{"compound": "Li2Te", "space_group": "P63/mmc", "method": "HSEsol", "calculated band gap [eV]": 2.71}